{"compound": "atomic Ru adsorbed on Ru(10-15) precovered with 11.8 O per nm²", "system": "1.35 nm² cell", "method": "rev-vdW-DF2", "remark": "the layer rearranges into a higher form than its reference, and a lower one may exist; the search may have missed a lower arrangement of the layer", "shortest bond from adsorbate Ru to surface Ru [Å]": 2.52}
{"compound": "surface-hydroxylated (0001) α-Al2O3 (areal density of bridging OH = 15.3 nm⁻²)", "system": "O atom (in a molecule with no bond to the surface; bonded to C; one of 6 alike) of intact adsorbed dicobalt hexacarbonyl tert-butylacetylene, at a coverage of 0.73/nm²", "method": "r²SCAN on r²SCAN+rVV10 geometries", "Bader charge of O (ground state) [e]": -1.15, "range of the initial-state O 1s shifts over the like atoms (highest less lowest) [eV]": 0.21}
{"compound": "silver at the coincidence-lattice interface of rhodium (111) with the (0001) face of β-phase Si3N4", "system": "most compressed Rh site substituted (one solute per 1.56 nm²), 25:3 commensurate cells, misorientation 30°, Si3N4 strains 2% and 2%", "method": "r2SCAN meta-GGA", "remark": "not checked against measurements; an idealized interface, with no sites tried inside the Si3N4", "segregation energy from a substitutional site in bulk Rh (negative if bound) [eV]": 0.26}
{"compound": "SiHCl2 adsorbed on Si-terminated NiSi2(111) precovered with 5.2 CH2CHCH2 per nm²", "system": "1.15 nm² cell", "method": "rev-vdW-DF2", "remark": "the surface itself rearranges; the layer has a lower arrangement that the search missed; the search may have missed a lower arrangement of the layer", "net Bader charge on the adsorbate [e]": -0.24, "work function change on adsorption [eV]": 0.41, "highest harmonic wavenumber of the adsorbate [cm-1]": 2207}
{"compound": "pristine Cu(100)", "system": "band of the antisymmetric C-H stretch of CH3 bonded to Si (6 modes per cell) at the reacting site after the step SiMe3(NMe2) → SiMe3* + NMe2*, simulation cell of 1.0 nm²", "method": "DFT (PBEsol)", "remark": "the product may have lower forms", "mean length of the stretching bonds [Å]": 1.105}
{"compound": "periclase (magnesia)", "system": "defect pair of substitutional titanium on the magnesium site and substitutional boron on the magnesium site, charge -1, spin 1, about Cs symmetry, nucleus: O with 5 Mg at 1.96 to 2.06 Å, 4.79 Å from the atom with the most spin", "method": "PBEsol on HSE06 geometries", "isotropic ¹⁷O hyperfine coupling a [MHz]": -25.5, "axial ¹⁷O hyperfine coupling b (A∥ = a + 2b) [MHz]": -3.44, "quadrupole coupling eQVzz/h of ¹⁷O [MHz]": 1.19, "net spin on the atom (in its Voronoi cell) [electrons]": 0.052}
{"compound": "β-Si3N4(0001) with 6.0 F and 6.0 NH per nm²", "system": "ligand transfer F* + Hhfac → hfac* + HF, which hands hfac to a top Si atom (originally bonded to 3 N and 1 F), 1.50 nm² cell", "method": "transition-state theory on HSE06-D3(BJ)//r²SCAN+rVV10", "remark": "r2SCAN+rVV10 missed its lab check on barriers", "log10 of the rate constant of crossing the barrier in s⁻¹ (from the adsorbed state, 150 °C)": -13.7, "log10 of the rate constant of crossing the barrier in s⁻¹ (from the adsorbed state, 250 °C)": -8.7, "log10 of the rate constant of crossing the barrier in s⁻¹ (from the adsorbed state, 350 °C)": -5.3}
{"compound": "bare Ir(111) surface", "system": "Co atom (in C11H10Co2O5; bonded to 5 C and Co) of the adsorbed product of the step CCTBA → CO* + C11H10Co2O5* (CCTBA dissociates at its Co-C bond), at a coverage of 0.98/nm²", "method": "r²SCAN+rVV10", "remark": "the product may have lower forms", "shortest bond length Co-C [Å]": 1.75, "longest bond length Co-C [Å]": 1.99, "bond length Co-Co [Å]": 2.49, "height above the adsorbate-free surface's top heavy atom [Å]": 4.4}
{"compound": "a-InGaZnO (In:Ga:Zn = 2:1:2)", "system": "In atom (bonded to 5 O; 3.74 Å from the defect) at interstitial H (charge -1; as H on metal; nearest metals Zn at 1.6 Å, In at 1.9 Å, Ga at 3.4 Å, Zn at 3.5 Å and Zn at 3.5 Å)", "method": "r2SCAN meta-GGA", "remark": "not checked against measurements; a learned potential made the glass; usually not the lowest form at this charge; without the cell's charged background, about 0.2 eV higher per unit of positive charge; with the core hole its sign may differ", "initial-state In 1s binding-energy shift (relative to its element's mean in the defect-free film) [eV]": 0.22, "initial-state In 1s binding-energy shift (relative to the same atom without the defect) [eV]": -0.01}
{"compound": "perovskite BaTiO3 with 1 Ga for Ti and 1 interstitial H in 8 formula units", "system": "lowest arrangement found, stress-free, space group P1, pseudocubic axes a ≤ b ≤ c, single domain at 0 K and fixed strain", "method": "r²SCAN+rVV10 with PBEsol's Born charges and ε∞", "remark": "this method missed its lab check; the cell is polar, so this may be a frozen ferroelectric's response", "lowest principal static permittivity": 29.0, "middle principal static permittivity": 44.4, "highest principal static permittivity": 176}
{"compound": "gas-phase reaction CoCp2 + SiF(OSiH3)3 → CoCpF + Si(OSiH3)3(cyclo[CHCHCHCHCH])", "system": "second reactant: a molecular model of a fluoride; surface modeled: silica", "method": "ωB97M-V//ωB97X-D3(BJ)", "Eckart tunneling factor at the highest transition state (100 °C, quartet path)": 1, "Eckart tunneling factor at the highest transition state (200 °C, quartet path)": 1, "Eckart tunneling factor at the highest transition state (300 °C, quartet path)": 1, "Eckart tunneling factor at the highest transition state (400 °C, quartet path)": 1}
{"compound": "reaction TiCp2* + H* → Ti(Cp)* + CpH* on Si/Ti-terminated C54-TiSi2(131) (axes a < b < c)", "method": "harmonic transition-state theory on RPBE//rev-vdW-DF2", "remark": "only an estimate, as no saddle converged", "log10 of the backward rate constant in s⁻¹ (300 °C, per site at unit coverages)": 1.7}
{"compound": "amorphous ternary oxide containing indium and gallium in a mole ratio of 1 to 2", "system": "O atom (neighbours Ga at 1.85 Å (which has 4 O), Ga at 1.98 Å (5 O), In at 2.13 Å (5 O); 3.13 Å from the defect) at an O vacancy (charge 0; the missing O was bonded to 4 In; nearest metals In at 1.9 Å, In at 2.1 Å, In at 2.2 Å, Ga at 3.3 Å and In at 3.6 Å), spectral broadening 1 eV, measured ZnO peak used as the energy calibration standard", "method": "r²SCAN with a full core hole", "remark": "not checked against measurements; a learned potential made the glass", "peak cross-section of the O K-edge absorption (1st of 4 peaks) [Mb]": 0.98, "peak cross-section of the O K-edge absorption (2nd of 4 peaks) [Mb]": 1.06, "peak cross-section of the O K-edge absorption (3rd of 4 peaks) [Mb]": 0.49, "peak cross-section of the O K-edge absorption (4th of 4 peaks) [Mb]": 0.42}
{"compound": "WSi2 (tungsten silicide)", "space_group": "I4/mmm", "system": "interstitial iron diffusion", "method": "optB86b-vdW on r²SCAN geometries", "remark": "not checked against measurements; may not be converged with the cell's size; a lower path may be missing", "solution energy at the highest saddle (against bulk Fe) [eV]": 5.93}
{"compound": "monoclinic P21/c ZrO2 with 3.12% Sr substitution on the cation sublattice and, on the O sublattice, 1.56% charge-compensating plus 1.56% uncompensated vacancies", "system": "stress-free, Zr31SrO62 SQS supercell, one configuration", "method": "HSE06 hybrid DFT", "remark": "not checked against measurements", "mean static permittivity (at fixed strain)": 19.5, "mean optical permittivity": 4.64, "lowest principal static permittivity (at fixed strain)": 16.5, "middle principal static permittivity (at fixed strain)": 20.3, "highest principal static permittivity (at fixed strain)": 21.7}
{"compound": "a-InGaZnO (In:Ga:Zn = 2:3:1)", "system": "Zn atom (bonded to 3 O and 1 H; to 4 O without the defect; 1.77 Å from the defect) at interstitial H (charge -1; as H on metal; nearest metals Ga at 1.7 Å, Zn at 1.8 Å, Ga at 2.7 Å, Ga at 3.1 Å and In at 3.2 Å)", "method": "r2SCAN meta-GGA", "remark": "such values missed their lab check; a learned potential made the glass; usually not the lowest form at this charge", "quadrupole coupling C_Q of ⁶⁷Zn [MHz]": 16.2, "field-gradient asymmetry η": 0.21}
{"compound": "InP", "space_group": "F-43m", "system": "ordered alloy with Mg on 1 of 8 In sites, neutral In7MgP8 cell of symmetry F-43m, in tension along [111], other stresses relaxed", "method": "r2SCAN meta-GGA", "remark": "on a k-mesh that may miss the band edges", "theoretical band gap (from the highest filled to the lowest empty level, so zero if the guest adds carriers, at 20% tensile strain) [eV]": 0.00}
{"compound": "the gas-phase ligand exchange Ti(N(CH3)2)4 + SiH(CH3)3 → TiH(N(CH3)2)3 + Si(CH3)3(N(CH3)2)", "method": "ωB97M-V//ωB97X-D3(BJ)", "Eckart tunneling factor at the highest transition state (100 °C)": 1, "Eckart tunneling factor at the highest transition state (200 °C)": 1, "Eckart tunneling factor at the highest transition state (300 °C)": 1, "Eckart tunneling factor at the highest transition state (400 °C)": 1}
{"compound": "A-lanthanum(III) oxide", "system": "substitutional cobalt on the lanthanum site, charge +1, spin 5/2, about C3v symmetry, nucleus: La with 7 O at 2.36 to 2.67 Å, 3.99 Å from the atom with the most spin, mean of 6 alike", "method": "HSE06 hybrid DFT", "net spin on the atom (in its Voronoi cell) [electrons]": 0.004, "net p spin on the atom (in its PAW sphere) [electrons]": 0.001, "net d spin on the atom (in its PAW sphere) [electrons]": 0.001, "net f spin on the atom (in its PAW sphere) [electrons]": 0.001}
{"compound": "a-InGaZnO (In:Ga:Zn = 1:3:6)", "system": "O atom (bonded to 1 In, 1 Ga and 2 Zn; 3.04 Å from the defect) at an O vacancy holding two H (charge 0; as two H on metals; the missing O was bonded to 1 Ga and 3 Zn; nearest metals Ga at 1.6 Å, Zn at 2.1 Å, Zn at 2.2 Å, Zn at 2.7 Å and Zn at 3.4 Å)", "method": "r2SCAN meta-GGA", "remark": "not checked against measurements; a learned potential made the glass; with the core hole its sign may differ", "initial-state O 1s binding-energy shift (relative to its element's mean in the defect-free film) [eV]": -0.32, "initial-state O 1s binding-energy shift (relative to the same atom without the defect) [eV]": -0.22}
{"compound": "Zn6 cluster adsorbed on monolayer MoTe2", "system": "prior to any reaction with the substrate", "method": "rev-vdW-DF2", "remark": "the same calculation in r2SCAN+rVV10 missed its lab check; a larger cell may hold a lower, longer shape", "energy of the heaped or upright form less the flat-lying form [eV]": -0.10}
{"compound": "aqueous conversion of [Sn(C3H2O4)(OH)3(H2O)]⁻ (distorted octahedral, singlet, ligand bound by 2 carboxyl O) to [Sn(C3H2O4)(OH)3(H2O)2]⁻ (octahedral, singlet, ligand bound by 1 carboxyl O)", "system": "balanced by liquid water; ligand, in any protonation state: malonate", "method": "ωB97M-V/SMD//B3LYP-D4 with no outer waters", "remark": "not checked against measurements", "standard Gibbs energy change at 25 °C [kJ/mol]": 32.8}
{"compound": "polar orthorhombic hafnium dioxide", "space_group": "Pca2_1", "system": "defect pair of substitutional tantalum on the hafnium site and substitutional scandium on the hafnium site, q = +1, S = 1/2, approximately C1 symmetry", "method": "HSE06 hybrid DFT", "remark": "the electron may be partly the host's own", "net spin on all the Hf atoms [electrons]": -0.03, "net spin on all the O atoms [electrons]": 1.04, "net spin on all the Sc atoms [electrons]": -0.01, "net spin on all the Ta atoms [electrons]": 0.00}
{"compound": "Pt in place of one N atom in the top plane of the N-terminated ε-TaN(10-11) surface", "system": "Pt relaxes off the site", "method": "rev-vdW-DF2", "height of Pt above the clean surface's top atoms [Å]": 0.83, "displacement of Pt from the lattice site [Å]": 0.86, "distance from Pt to the nearest Ta [Å]": 2.53, "distance from Pt to the nearest N [Å]": 3.05, "Bader charge of Pt [e]": -1.03, "largest displacement of a host atom [Å]": 0.09}
{"compound": "monoclinic ZrO2", "space_group": "P21/c", "system": "Ge on Zr's site next to Nb on Zr's site, charge 0, spin 1/2, about C1 symmetry, nucleus: Nb with 7 O at 1.94 to 2.30 Å, part of the defect, 3.88 Å from the atom with the most spin", "method": "PBEsol on HSE06 geometries", "remark": "this charge is never the stable one", "net spin on the atom (in its Voronoi cell) [electrons]": 0.021}
{"compound": "amorphous ternary oxide containing gallium and zinc in a mole ratio of 2 to 1", "system": "Zn atom (bonded to 4 O; 3.33 Å from the defect) at an O vacancy holding one H (charge -1; as H on metal; the missing O was bonded to 3 Ga; nearest metals Ga at 1.5 Å, Ga at 2.0 Å, Zn at 2.7 Å, Ga at 2.8 Å and Zn at 3.4 Å)", "method": "LAK on r²SCAN geometries", "remark": "such values missed their lab check; a learned potential made the glass; metals trap two of the electrons", "quadrupole coupling C_Q of ⁶⁷Zn [MHz]": 16.6}
{"compound": "single N atom inserted into amorphous Ru80P20", "system": "single-cell value, strongest binding site, Ru neighbor distances 1.94/1.97/2.00/2.02 Å, w/o ZPE", "method": "RPBE on rescaled r²SCAN geometries", "remark": "not checked against measurements; a learned potential made the glass", "solution energy at the most stable site (per atom, from N2 gas) [eV]": 0.77}
{"compound": "a-InGaZnO (In:Ga:Zn = 5:1:3)", "system": "H atom (neighbours In at 1.85 Å (which has 4 O), In at 2.03 Å (5 O); nearest O at 2.43 and 2.44 Å) at an O vacancy holding one H (charge -1; as H on metal; the missing O was bonded to 4 In; nearest metals In at 1.8 Å, In at 1.9 Å, In at 2.1 Å, In at 2.8 Å and Ga at 3.7 Å)", "method": "r2SCAN meta-GGA", "remark": "such values missed their lab check, which had only other elements; a learned potential made the glass; it may ionize in a larger cell; metals trap two of the electrons, and in HSE06 such forms are almost never as stable as charge +1", "quadrupole coupling C_Q of ²H [MHz]": 0.045, "field-gradient asymmetry η": 0.49}
{"compound": "RuAl(110) with 4.0 Cl per nm² on its terrace", "system": "etch step *RuCl3 + *Cl → RuCl4(g) (the Ru is an adatom, and takes Cl from the terrace), 1.00 nm² cell", "method": "rev-vdW-DF2//r²SCAN+rVV10", "remark": "not checked against measurements; its electronic state is in doubt; r2SCAN+rVV10's magnetism here may be an artefact", "reaction energy (to the adsorbed products, before desorption) [eV]": -0.50}
{"compound": "amorphous In-Ga-Zn oxide (In:Ga:Zn = 2:1:3)", "system": "In atom (bonded to 5 O; to 6 O without the defect; 3.37 Å from the defect) at interstitial H (charge -1; as H on metal; nearest metals Zn at 1.7 Å, Zn at 1.7 Å, Zn at 2.6 Å, Zn at 2.7 Å and Zn at 3.0 Å)", "method": "r2SCAN meta-GGA", "remark": "not checked against measurements; a learned potential made the glass; usually not the lowest form at this charge; includes a lasting rearrangement of the glass; without the cell's charged background, about 0.2 eV higher per unit of positive charge; with the core hole its sign may differ", "initial-state In 1s binding-energy shift (relative to its element's mean in the defect-free film) [eV]": 0.45, "initial-state In 1s binding-energy shift (relative to the same atom without the defect) [eV]": 0.16}
{"compound": "amorphous Ti35Al15N50 with one Ti atom replaced by Bi", "system": "average over sites", "method": "PBEsol on r²SCAN geometries", "remark": "not checked against measurements; a learned potential made the glass", "substitution energy (against bulk Bi and bulk Ti) [eV]": 4.96}
{"compound": "gas-phase dissociative ionization e⁻ + Sc(NH2)(OiPr)2 → Sc(NH2)(OiPr) + OiPr⁺ (rearranged) + 2 e⁻", "method": "ωB97M-V//ωB97X-D3(BJ)", "remark": "not checked against measurements", "thermochemical threshold energy at 0 K [eV]": 10.63}